r2SCAN meta-GGA run on ZrTi3Sb2As2 in P3m1 finished: plasma energy ħω_p = 2.15 eV, Fermi velocity vF (rms) = 2.97 ×10⁵ m/s, ρλ = 34.2 ×10⁻¹⁶ Ω m², min. plasma freq. = 1.78 eV, maximum Drude plasma frequency = 2.31 eV, resistivity–mean free path product along the best axis = 29.7 ×10⁻¹⁶ Ω m²
r2SCAN meta-GGA run on Ca₃P₃Pt₂ in Cmcm finished: N_3d(EF) of Ca in states/(eV·Ca atom) = 0.16, N_5d(EF) of Pt in states/(eV·Pt atom) = 0.25, N_3p(EF) of P in states/(eV·P atom) = 0.29
r2SCAN meta-GGA run on CoHf₆Sb₂ in P6̄2m finished: interband contribution to ε2 at 0.5 eV = 43, interband contribution to ε2 at 0.75 eV = 30, interband contribution to ε2 at 1 eV = 24, interband contribution to ε2 at 1.25 eV = 28, interband contribution to ε2 at 1.5 eV = 29, interband contribution to ε2 at 2 eV = 18
r2SCAN meta-GGA run on GaSn₃Sr in C2/m finished: EFG tensor eigenvalue Vzz for Sr = 1.77 ×10²¹ V/m², electric field gradient asymmetry η at the strontium nucleus = 0.77, magnitude of CQ(Sr) = 13.0 MHz, highest nuclear quadrupole resonance frequency of strontium = 2.06 MHz, EFG tensor eigenvalue Vzz for Ga = -4.07 ×10²¹ V/m², electric field gradient asymmetry η at the gallium nucleus = 0.20
r2SCAN+rVV10 run on AuClF2 in Pnna finished: energy separation between the two highest valence bands = 0.13 eV
r2SCAN meta-GGA run on F₆InLi₂Tl in R3̄ finished: energy above hull (E_hull) = 60 meV atom⁻¹, cohesion energy = 4.03 eV atom⁻¹, ρ = 4.96 g/cc, DFT+SOC formation energy = -2.720 eV atom⁻¹
r2SCAN+rVV10 run on Fr3Sn2Br9 in P-3m1 finished: nearest-neighbour bond length d(Sn–Br) = 2.65 Å, nearest-neighbour bond length d(Fr–Br) = 3.87 Å
r2SCAN+rVV10 run on HfNbTe₄ in C2/m finished: mean Bader basin volume V_Bader of Hf = 14.6 Å3, mean Bader basin volume V_Bader of Nb = 15.9 Å3, mean Bader basin volume V_Bader of Te = 35.5 Å3